At the PBEsol level, Cl substituting for O (site 6 of 9) in rhombohedral Ca3SiO5 (space group R3m) (1 in 15) shows a lattice constant a of 7.166 Å, a lattice constant c of 25.94 Å, a mean distance from the doped site to its nearest neighbour of 2.575 Å and a change in volume per atom of 5.611 %. At the LDA level, the (110) surface of L10 NiFe (space group P4/mmm) (3.5 Å film) shows a net moment of 1.8 μB/atom. According to PBEsol, Ga substituting for Zn in Mg2ZnO3 (space group P-3m1) (1 in 4) has a substitution energy of 1.4 eV. At the SevenNet-l3i5 (machine-learned potential) level, the (100) surface of IrNiGe2 (space group Pmn21) (7.3 Å film) shows a surface energy of 1.2 J/m2. According to r²SCAN+SOC, TiTaNb2C4 (space group P4mm) has a calculated band gap of 0.0 eV. At the PBE level, a neutral Zr-on-Ti antisite (ZrTi) in orthorhombic ordered Zr0.5Ti0.5O2 (space group Pnc2) (calculated in a cell of 24 atoms) shows a largest shift of a host atom of 0.147 Å. At the HSE06 level, a sheet of ZrSnS2Se2 (space group Pm) (2 layers) shows a calculated smallest direct gap of 1.106 eV. According to PBEsol, monoclinic CuTe2I(100) surface (space group P2_1/c) (film thickness 7.9 Å) has a surface energy of 0.6 J/m2.